Calculated properties

DFT (r2SCAN) predicts that phi-AgIn2 (I4/mcm) (-3% biaxial strain in the (001) plane, other dimensions held) has a DOS within ~0.2 eV of EF of 0.350 states/eV per atom and a mean in-plane stress (negative in compression) of -5.270 GPa.

DFT (PBEsol) gives RhCu7 (P4/mmm, No. 123) a DOS within ~0.2 eV of EF of 0.453 states/eV per atom, a GH of 56.55 GPa, a polycrystalline Young's modulus (Hill) of 153.7 GPa, an elastic stiffness c11 of 218.2 GPa, an elastic stiffness c12 of 163.3 GPa and an elastic stiffness c13 of 162.8 GPa.